DFT results

Task: estimate the r2SCAN+rVV10 result for La4SbTe2S (P2/m).
Answer: elastic constant (C11) 108 GPa, elastic constant (C12) 33.4 GPa, elastic constant (C13) 51.2 GPa, elastic constant (C22) 106 GPa, elastic constant (C23) 50.4 GPa and elastic constant (C33) 90.0 GPa

Task: estimate the r2SCAN+rVV10 result for Rb3KAg2Sb2 (Pm, monoclinic).
Answer: elastic constant (C44) 14.8 GPa, elastic constant (C55) 12.4 GPa, elastic constant (C66) 9.4 GPa, elastic constant (C15) -3.7 GPa, elastic constant (C25) 5.5 GPa and elastic constant (C35) 1.8 GPa

Task: estimate the DFT (r2SCAN) result for matteuccite (NaHSO4·H2O).
Answer: elastic constant (C11) 52.6 GPa, elastic constant (C12) 21.0 GPa, elastic constant (C13) 16.5 GPa, elastic constant (C22) 57.2 GPa, elastic constant (C23) 19.3 GPa and elastic constant (C33) 38.8 GPa

Q: What does r2SCAN+rVV10 give for CaC8O4F4·4H2O (P2_1/m, monoclinic)?
A: The elastic constant (C11) is 34.5 GPa, the elastic constant (C12) is 25.0 GPa, the elastic constant (C13) is 18.3 GPa, the elastic constant (C22) is 110 GPa, the elastic constant (C23) is 34.6 GPa and the elastic constant (C33) is 62.0 GPa.

Task: estimate the DFT (r2SCAN) result for Sr2LaAu6 (P6/mmm, hexagonal).
Answer: elastic constant (C11) 121 GPa, elastic constant (C12) 100 GPa, elastic constant (C13) 39.6 GPa, elastic constant (C33) 67.7 GPa and elastic constant (C44) 21.4 GPa

Q: What does DFT (r2SCAN) give for HfRh6In5 (Cmmm, orthorhombic)?
A: The elastic constant (C44) is 91.9 GPa, the elastic constant (C55) is 86.7 GPa and the elastic constant (C66) is 81.3 GPa.

Q: What does DFT (r2SCAN) give for LaAg4Al8 (I4/mmm, tetragonal)?
A: The elastic constant (C11) is 165 GPa, the elastic constant (C12) is 60.7 GPa, the elastic constant (C13) is 59.7 GPa, the elastic constant (C33) is 155 GPa, the elastic constant (C44) is 45.1 GPa and the elastic constant (C66) is 53.0 GPa.

Task: estimate the DFT (r2SCAN) result for ErNiAl4 (Cmcm, orthorhombic).
Answer: elastic constant (C11) 193 GPa, elastic constant (C12) 46.3 GPa, elastic constant (C13) 81.1 GPa, elastic constant (C22) 209 GPa, elastic constant (C23) 61.8 GPa and elastic constant (C33) 152 GPa